We ran HSE06 on Sr(NO3)2 in Pa-3, no. 205 (remark: of the electrons alone, at long wavelengths) and found that its refractive index is 1.53 and its birefringence is 0.000. Experiment gives it a refractive index of 1.567 (cubic, at 589 nm).

We ran revPBE+D3 on AlSb (remark: of the electrons alone, at long wavelengths) and found that its refractive index is 3.35 and its birefringence is 0.000. When it is measured, the refractive index is 3.4 (zincblende, 300 K).

We ran LAK on EuMnO3 in Pnma, no. 62 and found that its formation energy is -2.72 eV per atom.

When rock-salt YbTe is calculated with BLYP, the TO phonon at Γ is 91.6 cm⁻¹. Measurements on YbTe (Fm-3m) find a zone-centre TO phonon of 98 cm⁻¹ (IR).